Relaxed structures from a DFT study of B on Se's site in Ge4SeS3 (P-1)

They can include metastable forms and reference structures, such as a clean host or a free molecule. Learned potentials proposed many of the starting structures, and made any amorphous part.

A periodic cell (BGe72S54Se17, charge +1), relaxed in r2SCAN+rVV10:
144
Lattice="6.8548 8.5378 -10.6638 6.9353 8.5062 10.6651 10.3842 -8.4173 -10.6642" pbc="T T T"
Ge 14.563 1.17 -17.408
Se 18.935 2.296 -14.841
Ge 14.202 -0.929 -14.663
Ge 16.343 1.858 -14.699
Ge 18.823 4.895 -14.671
Ge 13.05 4.733 -14.628
Se 14.352 -3.452 -14.428
S 16.582 -0.523 -14.405
Se 13.21 2.199 -14.416
S 15.423 5.091 -14.344
S 21.193 5.14 -14.327
S 11.434 -3.428 -12.27
S 13.746 -0.612 -12.285
S 10.285 2.223 -12.269
S 16.133 2.244 -12.318
S 12.555 5.049 -12.263
S 18.359 5.01 -12.306
Ge 11.344 -1.004 -11.987
Ge 10.169 4.647 -11.98
Ge 15.965 4.658 -12.002
Ge 13.735 1.798 -11.93
Ge 18.304 7.448 -11.914
Ge 12.487 7.468 -11.923
Ge 10.467 -7.287 -9.522
Ge 12.742 -4.496 -9.388
Ge 9.284 -1.712 -9.434
Ge 15.055 -1.669 -9.431
Ge 11.608 1.144 -9.388
Ge 17.36 1.186 -9.351
Ge 8.155 3.909 -9.413
Ge 13.865 4.027 -9.432
Ge 19.656 4.058 -9.39
Ge 10.42 6.792 -9.376
Ge 16.193 6.834 -9.355
Ge 22.065 6.843 -9.334
Ge 12.456 9.659 -9.267
S 10.348 -4.895 -9.183
S 12.676 -2.083 -9.088
S 9.223 0.697 -9.088
S 14.997 0.76 -9.094
S 11.49 3.565 -9.09
S 17.276 3.601 -9.086
S 8.091 6.296 -9.057
S 13.811 6.439 -9.059
S 19.64 6.451 -9.089
S 21.934 9.265 -9.069
S 16.05 9.247 -9.049
S 10.058 9.137 -8.939
Ge 8.215 9.178 -7.351
S 7.521 -4.979 -7.043
S 6.33 0.683 -7.037
S 12.107 0.744 -7.033
S 10.938 6.337 -7.008
S 5.295 6.401 -6.998
S 16.748 6.407 -7.005
S 13.159 -4.759 -6.898
Ge 9.897 -4.677 -6.858
Se 9.771 -2.143 -6.934
Se 15.538 -2.052 -6.923
Se 8.596 3.526 -6.925
Se 14.354 3.616 -6.944
Se 20.159 3.66 -6.937
Se 13.09 9.26 -6.857
Se 18.987 9.29 -6.931
Ge 6.469 -1.717 -6.732
Ge 12.266 -1.657 -6.7
Ge 8.72 1.009 -6.718
Ge 14.478 1.095 -6.711
Ge 11.105 3.941 -6.714
Ge 5.385 3.992 -6.707
Ge 16.864 4.009 -6.708
Ge 7.761 6.723 -6.688
Ge 13.296 6.719 -6.687
Ge 19.121 6.761 -6.715
Ge 15.614 9.664 -6.676
B 8.748 10.761 -6.174
Ge 8.423 -1.04 -3.957
Ge 14.215 -0.995 -3.967
Ge 10.75 1.881 -3.956
Ge 16.543 1.917 -4.013
Ge 7.235 4.617 -3.974
Ge 12.995 4.636 -3.97
Ge 18.773 4.676 -3.974
Ge 9.626 7.537 -3.954
Ge 15.378 7.569 -3.976
Ge 17.626 10.316 -3.967
Ge 5.001 1.849 -3.947
Ge 11.837 10.259 -3.934
Ge 14.198 13.222 -3.947
Se 5.154 -0.681 -3.754
Se 16.714 -0.604 -3.752
Se 15.509 5.039 -3.773
Se 10.93 -0.647 -3.734
S 7.368 2.212 -3.656
S 13.121 2.235 -3.681
S 18.908 2.276 -3.702
Se 9.744 5 -3.734
S 17.755 7.921 -3.679
Se 14.347 10.689 -3.73
S 16.57 13.591 -3.676
S 12 7.861 -3.64
S 16.032 2.239 -1.651
S 2.236 -0.641 -1.601
S 8.018 -0.64 -1.594
S 13.811 -0.603 -1.598
S 4.507 2.172 -1.583
S 10.257 2.189 -1.582
S 6.803 5.05 -1.606
S 12.598 5.029 -1.589
S 9.103 7.825 -1.58
S 14.899 7.862 -1.599
S 11.485 10.707 -1.552
S 13.716 13.54 -1.593
Ge 6.703 7.483 -1.355
Ge 2.101 1.772 -1.325
Ge 7.87 1.776 -1.302
Ge 13.659 1.82 -1.331
Ge 4.436 4.592 -1.283
Ge 10.215 4.602 -1.256
Ge 15.977 4.646 -1.292
Ge 12.518 7.447 -1.294
Ge 11.332 13.131 -1.294
Ge 13.65 15.977 -1.251
Ge 14.841 10.278 -1.245
Ge 9.307 10.088 -0.647
Ge 11.564 1.145 1.246
Ge 10.398 6.689 1.177
Ge 8.071 3.903 1.313
Ge 13.898 3.958 1.264
Ge 12.854 9.64 1.266
S 10.395 9.18 1.477
S 11.502 3.557 1.59
S 8.022 6.333 1.57
S 13.83 6.375 1.568
S 12.696 12.042 1.583
S 5.649 3.522 1.687
S 7.515 9.178 3.642
S 8.621 3.532 3.67
Se 10.892 6.424 3.678
Ge 7.669 6.757 3.95
Ge 9.864 9.565 3.925
Ge 11.009 3.894 3.957
Ge 5.28 3.848 4.067
Ge 9.579 7.456 6.705

A periodic cell (BGe72S54Se17, charge +3), relaxed in r2SCAN+rVV10:
144
Lattice="6.8548 8.5378 -10.6638 6.9353 8.5062 10.6651 10.3842 -8.4173 -10.6642" pbc="T T T"
Ge 14.575 1.25 -17.309
Ge 14.237 -0.857 -14.636
Ge 12.944 4.731 -14.643
Ge 18.83 4.721 -14.553
Ge 16.482 1.861 -14.509
Se 14.397 -3.415 -14.438
Se 13.197 2.223 -14.364
S 15.369 5.134 -14.39
S 16.613 -0.523 -14.318
S 21.182 5.111 -14.308
S 13.755 -0.553 -12.266
S 12.58 5.053 -12.268
S 11.449 -3.368 -12.219
S 10.296 2.224 -12.229
S 16.056 2.283 -12.174
S 18.333 5.071 -12.211
Ge 10.189 4.644 -11.962
Ge 11.372 -0.863 -11.942
Ge 13.668 1.861 -11.87
Ge 15.978 4.677 -11.912
Ge 12.518 7.462 -11.911
Ge 18.268 7.505 -11.881
Ge 12.797 -4.106 -10.286
Ge 10.326 -7.185 -9.856
Ge 9.216 -1.642 -9.384
Ge 15.133 -1.599 -9.424
Ge 8.106 3.97 -9.412
Ge 13.904 4.001 -9.353
Ge 19.702 4.051 -9.367
Ge 10.524 6.689 -9.408
Ge 11.624 1.132 -9.341
Ge 17.431 1.194 -9.322
Ge 16.231 6.833 -9.294
Ge 22.072 6.861 -9.289
Ge 12.686 9.626 -9.324
S 12.733 -1.967 -9.215
S 10.304 9.085 -9.229
S 8.12 6.411 -9.079
S 10.442 -4.907 -9.009
S 9.22 0.776 -9.023
S 15.049 0.782 -9.029
S 11.531 3.543 -9.04
S 17.311 3.616 -9.043
S 13.843 6.422 -9.021
S 19.675 6.462 -9.015
S 16.101 9.246 -9.009
S 21.924 9.287 -9.01
B 11.601 -5.746 -7.96
Ge 8.751 9.257 -7.448
S 6.358 0.726 -6.962
S 12.178 0.654 -6.984
S 5.368 6.386 -6.951
S 10.979 6.365 -7.007
S 16.773 6.407 -6.953
Se 9.734 -1.965 -6.876
Se 14.385 3.601 -6.874
Se 8.591 3.655 -6.905
Se 13.099 9.253 -6.86
Se 19.022 9.286 -6.865
S 7.366 -4.891 -6.845
Ge 12.275 -1.754 -6.768
S 9.407 11.507 -6.838
Ge 6.466 -1.674 -6.663
Ge 14.537 1.066 -6.666
Ge 5.398 3.954 -6.694
Ge 11.12 3.979 -6.677
Ge 16.9 4.003 -6.692
Ge 7.802 6.607 -6.71
Ge 13.339 6.726 -6.659
Ge 19.154 6.76 -6.668
Ge 15.605 9.679 -6.653
Ge 8.719 1.084 -6.646
Ge 9.519 -4.307 -5.893
Ge 8.444 -0.934 -3.971
Ge 5.076 1.851 -4.006
Ge 18.856 4.621 -4.018
Ge 14.181 -1.015 -3.934
Ge 10.835 1.876 -3.927
Ge 16.589 1.895 -3.942
Ge 7.32 4.614 -3.928
Ge 13.046 4.635 -3.88
Ge 9.659 7.524 -3.909
Ge 15.394 7.569 -3.9
Ge 11.831 10.273 -3.889
Ge 17.621 10.31 -3.94
Ge 14.205 13.19 -3.931
Se 5.18 -0.67 -3.73
Se 10.957 -0.659 -3.713
Se 16.705 -0.625 -3.736
S 18.97 2.246 -3.665
Se 9.807 4.993 -3.654
Se 15.57 5.035 -3.667
Se 8.586 10.626 -3.652
Se 14.346 10.676 -3.678
S 16.574 13.562 -3.661
S 7.438 2.224 -3.639
S 13.208 2.231 -3.607
S 12.021 7.87 -3.577
S 17.775 7.908 -3.629
S 2.27 -0.684 -1.627
S 8.042 -0.646 -1.595
S 13.799 -0.614 -1.561
S 4.576 2.18 -1.617
S 13.718 13.54 -1.571
S 10.333 2.165 -1.547
S 16.076 2.24 -1.518
S 6.828 5.038 -1.544
S 12.655 5.023 -1.503
S 9.133 7.839 -1.542
S 14.928 7.874 -1.522
S 11.453 10.704 -1.527
Ge 4.517 4.565 -1.379
Ge 2.205 1.705 -1.336
Ge 7.944 1.772 -1.269
Ge 6.747 7.494 -1.277
Ge 11.318 13.122 -1.269
Ge 13.675 15.937 -1.279
Ge 13.639 1.785 -1.249
Ge 10.278 4.572 -1.164
Ge 15.949 4.659 -1.206
Ge 12.534 7.46 -1.23
Ge 9.082 10.257 -1.159
Ge 14.865 10.296 -1.188
Ge 10.435 6.808 1.249
Ge 11.622 1.152 1.317
Ge 8.1 3.962 1.303
Ge 12.781 9.631 1.322
Ge 13.899 4.009 1.427
S 5.674 3.522 1.606
S 8.041 6.378 1.586
S 13.781 6.431 1.634
S 10.401 9.223 1.613
S 12.676 12.067 1.598
S 11.506 3.568 1.666
S 8.546 3.553 3.691
Se 5.158 6.326 3.741
S 7.557 9.18 3.695
Se 10.89 6.421 3.757
Se 9.804 12.064 3.774
Ge 5.453 3.847 3.942
Ge 10.961 3.907 4.031
Ge 7.699 6.778 3.959
Ge 9.932 9.53 3.988
Ge 9.606 7.427 6.666

A periodic cell (BGe32S24Se7, charge -1), relaxed in r2SCAN+rVV10:
64
Lattice="2.3529 -11.3034 -0.0003 -11.5463 -0.0593 -0.0006 -3.515 2.8268 -10.6645" pbc="T T T"
Ge -10.2 -4.602 -9.435
Ge -13.742 -1.805 -9.403
Ge -7.992 -1.772 -9.448
Ge -5.671 0.964 -9.413
Ge -12.541 -7.419 -9.267
Ge -4.394 -4.728 -9.303
Ge -11.475 1.08 -9.345
Ge -6.846 -7.508 -9.241
S -12.602 -5.016 -9.208
S -3.326 -7.907 -9.106
S -4.548 -2.297 -9.057
S -10.364 -2.179 -9.144
S -13.844 0.603 -9.075
S -8.068 0.636 -9.112
S -6.806 -5.071 -9.034
S -9.264 -7.857 -8.927
B -0.558 -7.865 -7.285
S -9.783 -4.991 -7.079
S -5.196 0.62 -7.086
S -3.667 -5.214 -6.995
Se -7.488 -2.174 -6.96
S -10.924 0.628 -7.033
Se -6.216 -7.806 -6.876
Ge -2.703 -7.483 -6.884
Se -1.68 -2.11 -6.932
Ge -1.372 -4.62 -6.823
Ge -10.726 -1.748 -6.755
Ge -2.855 1.305 -6.787
Ge -7.409 -4.721 -6.714
Ge -4.979 -1.765 -6.717
Ge -8.535 1.057 -6.715
Ge -10.093 -7.402 -6.65
Ge -9.958 -9.514 -4.084
Ge -7.692 -6.794 -4.146
Ge -4.194 -9.493 -4.039
Ge -1.989 -6.67 -3.956
Ge -5.304 -3.869 -4.002
Ge -11.102 -3.832 -3.989
Ge -8.846 -1.109 -4.033
Ge -3.094 -1.053 -4.014
Se -11.01 -6.369 -3.798
Se -5.172 -6.395 -3.799
Se -12.139 -0.735 -3.781
Se -6.345 -0.716 -3.77
S -7.585 -9.173 -3.698
S -1.813 -9.084 -3.713
S -8.725 -3.509 -3.699
S -2.933 -3.471 -3.696
S -4.68 -9.156 -1.656
S 1.092 -9.106 -1.691
S -8.117 -6.348 -1.694
S -2.344 -6.286 -1.605
S -5.787 -3.524 -1.644
S -0.037 -3.457 -1.609
S -9.255 -0.674 -1.649
S -3.483 -0.617 -1.622
Ge -1.286 -9.498 -1.363
Ge -7.057 -9.575 -1.345
Ge -10.467 -6.769 -1.306
Ge -4.741 -6.734 -1.301
Ge -8.189 -3.947 -1.339
Ge -2.437 -3.853 -1.339
Ge -11.622 -1.084 -1.283
Ge -5.853 -1.086 -1.249

A periodic cell (BGe32S24Se7, charge -1), relaxed in r2SCAN+rVV10 with forces of up to 0.13 eV/Å left:
64
Lattice="2.3529 -11.3034 -0.0003 -11.5463 -0.0593 -0.0006 -3.515 2.8268 -10.6645" pbc="T T T"
Ge -1.025 -7.683 -9.498
Ge -8.084 -1.795 -9.356
Ge -2.329 -1.717 -9.423
Ge -11.505 1.131 -9.396
Ge -10.14 -4.598 -9.31
Ge -5.704 0.887 -9.336
S -3.414 -8.013 -9.187
Ge -6.873 -7.514 -9.21
Ge -4.373 -4.76 -9.238
S -13.93 0.702 -9.185
S -9.337 -7.805 -9.073
S -4.651 -2.313 -9.072
S -10.482 -2.192 -9.058
S -6.778 -5.079 -9
S -8.084 0.596 -9.016
S -12.468 -5.252 -8.934
B -0.772 -6.686 -7.597
S -9.678 -4.999 -6.987
S -5.07 0.501 -6.979
S -10.974 0.677 -7.033
Ge -2.798 -7.416 -6.902
S -3.777 -5.18 -6.914
Se -7.565 -2.223 -6.891
Se -1.953 -1.766 -6.873
Se -6.286 -7.808 -6.837
Ge -10.371 -7.296 -6.833
Ge -2.65 0.742 -6.778
Ge -7.327 -4.763 -6.653
Ge -5.05 -1.871 -6.702
Ge -10.938 -1.682 -6.711
Ge -8.612 1.071 -6.643
Ge -1.415 -4.861 -6.536
Ge -7.682 -6.836 -4.053
Ge -9.934 -9.503 -4.017
Ge -4.177 -9.504 -4.023
Ge -1.95 -6.736 -3.959
Ge -5.353 -3.882 -3.953
Ge -8.889 -1.143 -3.973
Ge -11.107 -3.851 -3.938
Ge -3.132 -1.08 -3.935
Se -10.993 -6.386 -3.762
S -1.784 -9.118 -3.703
Se -5.186 -6.401 -3.747
S -2.973 -3.478 -3.652
Se -12.17 -0.742 -3.726
Se -6.39 -0.733 -3.731
S -7.555 -9.214 -3.648
S -8.724 -3.544 -3.628
S -4.606 -9.201 -1.632
S 1.123 -9.129 -1.625
S -8.117 -6.378 -1.613
S -2.327 -6.309 -1.622
S -5.812 -3.542 -1.576
S -0.057 -3.491 -1.56
S -9.301 -0.695 -1.593
S -3.529 -0.637 -1.596
Ge -7.006 -9.584 -1.258
Ge -1.27 -9.509 -1.328
Ge -10.471 -6.798 -1.273
Ge -4.711 -6.792 -1.263
Ge -8.2 -3.966 -1.276
Ge -2.446 -3.892 -1.297
Ge -5.905 -1.103 -1.227
Ge -0.124 -1.052 -1.239

A periodic cell (BGe32S24Se7, charge +1), relaxed in HSE06:
64
Lattice="2.3529 -11.3034 -0.0003 -11.5463 -0.0593 -0.0006 -3.515 2.8268 -10.6645" pbc="T T T"
Ge -1.093 -7.484 -9.579
Ge -10.228 -4.664 -9.417
Ge -4.617 -4.607 -9.361
Ge -2.199 -1.855 -9.37
Ge -7.952 -1.799 -9.415
Ge -11.435 0.986 -9.416
Ge -7.049 -7.432 -9.294
S -12.7 -5.119 -9.281
Ge -5.624 1.009 -9.327
S -10.335 -2.268 -9.102
S -4.588 -2.205 -9.065
S -13.768 0.453 -9.086
S -8.011 0.607 -9.05
S -9.458 -7.968 -8.974
S -3.41 -7.873 -9.039
S -7.012 -5.014 -8.975
Ge -11.312 -7.913 -7.43
S -10.928 0.567 -7.067
S -4.015 -5.035 -7.045
S -5.002 0.694 -7.013
Se -6.364 -7.827 -6.89
S -9.889 -4.901 -6.939
Ge -1.647 -4.764 -6.897
Se -1.68 -2.261 -6.912
Se -7.459 -2.155 -6.913
Ge -3.854 -7.436 -6.725
Ge -10.708 -1.818 -6.717
Ge -4.926 -1.702 -6.685
Ge -8.562 0.937 -6.708
Ge -2.545 0.984 -6.717
Ge -7.36 -4.655 -6.588
B -10.761 -6.342 -6.226
Se -10.959 -6.404 -4.245
Ge -9.877 -9.59 -4.038
Ge -4.155 -9.573 -4.022
Ge -7.667 -6.858 -3.958
Ge -2.051 -6.756 -4.04
Ge -5.265 -3.896 -3.963
Ge -11.047 -3.803 -4.011
Ge -8.811 -1.158 -3.988
Ge -3.047 -1.114 -3.995
S -1.795 -9.123 -3.765
Se -5.127 -6.443 -3.773
Se -12.082 -0.803 -3.786
Se -6.307 -0.781 -3.784
S -7.527 -9.244 -3.673
S -8.674 -3.553 -3.674
S -2.908 -3.522 -3.672
S 1.114 -9.163 -1.682
S -2.235 -6.363 -1.658
S 0.049 -3.634 -1.673
S -4.582 -9.237 -1.644
S -8.01 -6.404 -1.584
S -5.757 -3.557 -1.626
S -9.215 -0.741 -1.62
S -3.441 -0.655 -1.645
Ge -1.268 -9.543 -1.401
Ge -6.981 -9.648 -1.325
Ge -4.613 -6.826 -1.305
Ge -8.141 -3.965 -1.324
Ge -2.344 -3.945 -1.345
Ge -11.575 -1.217 -1.29
Ge -5.802 -1.123 -1.296
Ge -10.228 -6.974 -0.799

A periodic cell (BGe32S24Se7, net moment 1 μB), relaxed in HSE06 with forces of up to 0.10 eV/Å left:
64
Lattice="2.3529 -11.3034 -0.0003 -11.5463 -0.0593 -0.0006 -3.515 2.8268 -10.6645" pbc="T T T"
Ge -12.593 -7.537 -9.567
Ge -7.014 -7.441 -9.354
Ge -10.216 -4.686 -9.359
Ge -4.626 -4.619 -9.375
Ge -2.191 -1.852 -9.361
Ge -7.949 -1.807 -9.408
Ge -11.419 0.979 -9.414
S -12.694 -5.112 -9.255
Ge -5.619 1.025 -9.322
S -10.327 -2.275 -9.099
S -4.585 -2.205 -9.074
S -13.764 0.466 -9.09
S -8.01 0.605 -9.062
S -9.395 -7.984 -9.002
S -3.385 -7.866 -9.032
S -7.045 -5.023 -9.021
Ge -11.296 -7.906 -7.41
S -4.075 -5.026 -7.074
S -10.917 0.556 -7.062
S -5.008 0.685 -7.014
Se -6.377 -7.838 -6.927
S -9.912 -4.891 -6.916
Ge -1.642 -4.793 -6.855
Se -7.458 -2.171 -6.917
Se -1.681 -2.24 -6.914
Ge -3.881 -7.408 -6.725
Ge -10.713 -1.836 -6.714
Ge -4.931 -1.714 -6.699
Ge -8.559 0.937 -6.722
Ge -2.55 0.989 -6.716
Ge -7.384 -4.703 -6.642
B -10.816 -6.329 -6.227
Se -10.947 -6.412 -4.21
Ge -9.885 -9.58 -4.028
Ge -4.154 -9.551 -4.02
Ge -2.011 -6.737 -4.034
Ge -5.268 -3.891 -3.977
Ge -11.051 -3.824 -4.01
Ge -8.817 -1.168 -3.991
Ge -3.042 -1.112 -4.006
Ge -7.696 -6.84 -3.948
S -1.789 -9.122 -3.767
Se -5.146 -6.433 -3.794
Se -12.085 -0.795 -3.77
Se -6.315 -0.765 -3.779
S -7.534 -9.231 -3.661
S -8.673 -3.559 -3.661
S -2.902 -3.522 -3.677
S 1.119 -9.179 -1.674
S -2.233 -6.362 -1.653
S 0.057 -3.642 -1.666
S -4.579 -9.218 -1.645
S -7.997 -6.41 -1.57
S -5.752 -3.551 -1.625
S -9.218 -0.737 -1.624
S -3.449 -0.651 -1.648
Ge -1.27 -9.537 -1.405
Ge -6.983 -9.646 -1.307
Ge -4.623 -6.806 -1.316
Ge -8.132 -3.975 -1.308
Ge -2.333 -3.946 -1.347
Ge -11.574 -1.213 -1.266
Ge -5.805 -1.122 -1.294
Ge -10.242 -6.98 -0.818

A periodic cell (BGe32S24Se7, charge -1), relaxed in HSE06:
64
Lattice="2.3529 -11.3034 -0.0003 -11.5463 -0.0593 -0.0006 -3.515 2.8268 -10.6645" pbc="T T T"
Ge -4.717 -4.454 -9.592
Ge -8.09 -1.741 -9.365
Ge -6.858 -7.416 -9.348
Ge -10.33 -4.664 -9.275
Ge -2.274 -1.766 -9.348
Ge -11.461 1.012 -9.342
Ge -5.7 1.092 -9.267
S -9.198 -7.873 -9.055
Ge -0.893 -7.568 -8.988
S -7.022 -4.995 -9.04
S -10.453 -2.223 -9.02
S -4.671 -2.096 -9.035
S -13.84 0.575 -9.048
S -8.109 0.682 -9.012
S -12.652 -5.181 -8.896
S -3.318 -7.841 -8.819
S -9.782 -5.061 -6.957
S -4.037 -4.983 -7.038
S -10.954 0.617 -6.978
S -5.132 0.638 -6.966
B -0.303 -8.02 -6.949
Se -7.553 -2.135 -6.891
Se -1.789 -2.131 -6.85
Se -6.383 -7.764 -6.832
Ge -9.816 -7.474 -6.672
Ge -7.432 -4.673 -6.658
Ge -10.815 -1.78 -6.66
Ge -5.021 -1.742 -6.654
Ge -8.594 0.993 -6.655
Ge -2.783 1.163 -6.674
Ge -3.893 -7.288 -6.578
Ge -1.736 -4.661 -6.646
Ge -1.255 -7.311 -5.307
Ge -9.881 -9.557 -4.008
Ge -4.169 -9.442 -4.012
Ge -7.604 -6.789 -4.027
Ge -3.069 -1.122 -3.955
S -1.785 -9.172 -3.893
Se -11.038 -6.384 -3.859
Ge -5.277 -3.862 -3.914
Ge -11.203 -3.846 -3.937
Ge -8.911 -1.089 -3.927
S -8.803 -3.493 -3.656
Se -12.114 -0.766 -3.663
Se -6.393 -0.685 -3.742
S -7.521 -9.183 -3.63
Se -5.118 -6.362 -3.615
S -2.931 -3.52 -3.557
S 1.122 -9.109 -1.667
S -8.182 -6.325 -1.664
S -4.557 -9.17 -1.62
S -5.846 -3.472 -1.58
S -0.013 -3.543 -1.561
S -9.238 -0.689 -1.553
S -3.533 -0.547 -1.605
Ge -1.263 -9.419 -1.477
S -2.302 -6.316 -1.386
Ge -6.953 -9.569 -1.264
Ge 1.005 -6.723 -1.337
Ge -8.242 -3.912 -1.325
Ge -5.886 -1.039 -1.26
Ge -2.41 -3.948 -1.184
Ge -4.611 -6.755 -1.115
Ge -11.596 -1.155 -1.132

A periodic cell (BGe32S24Se7, charge -3), relaxed in HSE06:
64
Lattice="2.3529 -11.3034 -0.0003 -11.5463 -0.0593 -0.0006 -3.515 2.8268 -10.6645" pbc="T T T"
Ge -6.874 -7.45 -9.37
Ge -4.594 -4.557 -9.439
Ge -8.07 -1.751 -9.413
Ge -2.241 -1.747 -9.355
Ge -11.491 1.027 -9.355
Ge -10.313 -4.64 -9.34
Ge -5.697 1.055 -9.312
S -9.219 -7.883 -9.054
S -3.381 -7.855 -9.068
S -12.664 -5.121 -9.09
S -10.433 -2.193 -9.064
S -8.123 0.659 -9.059
Ge -0.898 -7.552 -8.961
S -6.959 -5.023 -9.039
S -4.622 -2.156 -9.023
S -13.849 0.583 -9.035
S -3.968 -5.05 -7.074
S -9.848 -5.002 -7.014
S -10.958 0.623 -6.992
S -5.217 0.692 -6.984
B -0.448 -7.889 -6.938
Se -6.383 -7.799 -6.888
Se -7.55 -2.146 -6.92
Se -1.764 -2.147 -6.871
Ge -3.851 -7.439 -6.792
Ge -1.61 -4.693 -6.815
Ge -9.937 -7.51 -6.65
Ge -7.507 -4.69 -6.692
Ge -10.806 -1.777 -6.696
Ge -5.037 -1.669 -6.676
Ge -8.587 0.985 -6.694
Ge -2.79 1.313 -6.641
Ge -1.459 -7.072 -5.292
Ge -9.931 -9.53 -4.012
Ge -4.066 -9.491 -3.974
Ge -7.68 -6.742 -3.985
Ge -11.105 -3.9 -3.927
Ge -5.257 -3.889 -3.94
Ge -8.886 -1.1 -3.908
Ge -3.103 -1.1 -3.935
S -1.728 -9.313 -3.773
Se -10.816 -6.376 -3.835
Se -5.13 -6.384 -3.7
Se -12.142 -0.74 -3.672
Se -6.389 -0.736 -3.711
S -7.568 -9.145 -3.637
S -8.73 -3.479 -3.628
S -2.923 -3.517 -3.605
S 1.108 -9.114 -1.675
S -4.585 -9.163 -1.61
S -8.106 -6.321 -1.59
S -5.796 -3.519 -1.578
S 0.001 -3.528 -1.565
S -9.263 -0.658 -1.554
S -3.494 -0.664 -1.561
S -2.291 -6.317 -1.524
Ge -1.285 -9.496 -1.445
Ge 1.017 -6.707 -1.356
Ge -6.986 -9.535 -1.269
Ge -8.184 -3.931 -1.29
Ge -4.583 -6.731 -1.209
Ge -2.398 -3.991 -1.243
Ge -5.837 -1.103 -1.231
Ge -11.618 -1.141 -1.143

A periodic cell (BGe32S24Se7, charge +3), relaxed in HSE06:
64
Lattice="2.3529 -11.3034 -0.0003 -11.5463 -0.0593 -0.0006 -3.515 2.8268 -10.6645" pbc="T T T"
Ge -10.334 -4.293 -10.212
Ge -12.659 -7.396 -9.65
Ge -4.726 -4.584 -9.521
Ge -2.257 -1.749 -9.477
Ge -11.35 0.901 -9.405
Ge -6.866 -7.474 -9.328
Ge -7.964 -1.771 -9.336
S -9.235 -8.016 -9.193
S -10.349 -2.125 -9.169
S -4.679 -2.106 -9.164
Ge -5.621 1.097 -9.236
S -13.751 0.596 -9.083
S -3.398 -7.818 -8.952
S -12.695 -5.064 -9.016
S -7.051 -5.06 -9.02
S -7.984 0.621 -8.973
B -11.593 -5.918 -7.924
Ge -10.783 -7.881 -7.412
S -4.355 -4.87 -6.969
S -10.882 0.534 -7.007
Se -6.38 -7.858 -6.853
Se -7.462 -2.226 -6.877
Se -1.833 -1.998 -6.899
S -4.97 0.716 -6.945
S -10.312 -5.65 -6.782
Ge -10.811 -1.861 -6.731
Ge -4.988 -1.658 -6.681
Ge -2.509 0.811 -6.688
Ge -3.924 -7.283 -6.615
Ge -6.892 -4.7 -6.629
Ge -8.519 0.91 -6.629
Ge -2.2 -4.303 -5.817
Ge -9.812 -9.64 -3.981
Ge -4.084 -9.528 -4.008
Ge -7.583 -6.922 -4.004
Ge -5.444 -3.869 -3.951
Ge -8.841 -1.185 -3.999
Ge -3.062 -1.028 -3.989
Ge -1.859 -6.759 -3.754
Ge -11.1 -3.974 -3.807
Se -6.317 -0.753 -3.784
S -1.718 -9.128 -3.659
Se -5.115 -6.411 -3.715
S -3.074 -3.447 -3.723
Se -12.065 -0.866 -3.745
S -7.442 -9.287 -3.647
Se -10.896 -6.483 -3.599
S -8.736 -3.596 -3.629
S -4.534 -9.235 -1.616
S 1.199 -9.231 -1.596
S -5.795 -3.519 -1.628
S -9.2 -0.777 -1.629
S -3.445 -0.703 -1.636
S -8.062 -6.367 -1.529
S -2.275 -6.426 -1.361
S 0.091 -3.538 -1.441
Ge -6.904 -9.703 -1.327
Ge -1.197 -9.623 -1.312
Ge -4.62 -6.864 -1.287
Ge -8.174 -3.85 -1.284
Ge -11.582 -1.166 -1.254
Ge -5.829 -1.095 -1.295
Ge 1.092 -6.858 -1.192
Ge -2.185 -4.022 -0.71

A periodic cell (BGe32S24Se7, charge -2, net moment 1 μB), relaxed in HSE06:
64
Lattice="2.3529 -11.3034 -0.0003 -11.5463 -0.0593 -0.0006 -3.515 2.8268 -10.6645" pbc="T T T"
Ge -6.883 -7.429 -9.375
Ge -4.608 -4.54 -9.45
Ge -8.072 -1.748 -9.398
Ge -2.262 -1.746 -9.365
Ge -11.497 1.033 -9.365
Ge -10.316 -4.65 -9.322
Ge -5.7 1.08 -9.3
S -9.236 -7.864 -9.071
S -10.438 -2.209 -9.051
S -13.861 0.587 -9.05
S -3.359 -7.841 -8.961
Ge -0.896 -7.564 -8.982
S -12.652 -5.151 -9.006
S -6.966 -5.006 -9.039
S -4.642 -2.146 -9.028
S -8.114 0.668 -9.045
S -9.805 -5.033 -6.995
S -3.989 -5.024 -7.047
S -10.964 0.623 -7.003
S -5.173 0.666 -6.979
B -0.391 -7.946 -6.937
Se -6.412 -7.781 -6.882
Se -7.544 -2.138 -6.913
Se -1.772 -2.127 -6.881
Ge -9.892 -7.473 -6.673
Ge -3.894 -7.393 -6.686
Ge -7.455 -4.681 -6.677
Ge -1.644 -4.665 -6.733
Ge -10.812 -1.77 -6.688
Ge -5.021 -1.709 -6.666
Ge -8.604 0.995 -6.687
Ge -2.807 1.245 -6.657
Ge -1.359 -7.181 -5.263
Ge -9.898 -9.55 -4.022
Ge -4.115 -9.481 -3.995
Ge -7.625 -6.769 -4.009
Ge -3.085 -1.115 -3.954
Se -10.9 -6.383 -3.87
Ge -11.138 -3.874 -3.94
Ge -5.259 -3.884 -3.931
Ge -8.891 -1.1 -3.925
S -1.749 -9.252 -3.849
Se -5.114 -6.386 -3.674
Se -12.126 -0.76 -3.679
Se -6.385 -0.724 -3.73
S -7.534 -9.168 -3.644
S -8.752 -3.49 -3.647
S -2.919 -3.518 -3.595
S 1.114 -9.116 -1.688
S -4.564 -9.173 -1.615
S -8.131 -6.332 -1.633
S -5.807 -3.506 -1.582
S 0.004 -3.54 -1.57
S -9.248 -0.68 -1.559
S -3.508 -0.609 -1.592
Ge -1.279 -9.456 -1.48
S -2.287 -6.321 -1.488
Ge 1.012 -6.718 -1.369
Ge -6.965 -9.558 -1.277
Ge -8.201 -3.934 -1.314
Ge -5.852 -1.081 -1.252
Ge -4.576 -6.746 -1.177
Ge -2.396 -3.987 -1.227
Ge -11.605 -1.154 -1.149
